Computed values

OFR2 predicts that NiCuIn4 in P4/mmm, tetragonal (remark: doubtful: it includes the strain energy of another functional's geometry) has a formation enthalpy of -0.14 eV/atom.
HSE gives AgInSnSe4 in Imma, orthorhombic a formation enthalpy of -0.46 eV/atom.
r²SCAN predicts that BaO6Cl2 in Fdd2 has a formation enthalpy of -0.87 eV/atom. In experiments on BaO6Cl2 (phase not stated), the formation enthalpy is -762.7 kJ/mol, or -0.8783 eV/atom (298 K).
GGA-PBEsol predicts that Ca5MgTe4S2 in C2/m, monoclinic has a formation enthalpy of -1.64 eV/atom.
SevenNet-0 (machine-learned potential) predicts that Li4Tl2Al2Se5S3 in P1, triclinic has a formation enthalpy of -0.90 eV/atom.
HSE gives ScPt2Zn in P4/mmm, tetragonal (remark: doubtful: it includes the strain energy of another functional's geometry) a formation enthalpy of -1.13 eV/atom.
PET-OMAD-S (machine-learned potential) gives ordered Hf0.5Ti0.5C in Pmmn, orthorhombic a formation enthalpy of -0.92 eV/atom.
GGA-PBEsol predicts that ZnGeSbAs in I2_12_12_1, orthorhombic has a formation enthalpy of -0.02 eV/atom.
GGA-PBEsol predicts that Sr2HfTe4 in Pbam, orthorhombic has a formation enthalpy of -1.25 eV/atom.
rev-vdW-DF2 predicts that ZrNbSn2Te4Se4 in Pm, monoclinic has a formation enthalpy of -0.51 eV/atom.
HSE gives NbW4S8Se2 in Cm (remark: doubtful: it includes the strain energy of another functional's geometry) a formation enthalpy of -0.88 eV/atom.
HSE gives Li3Ag2Cu in Amm2, orthorhombic a formation enthalpy of -0.10 eV/atom.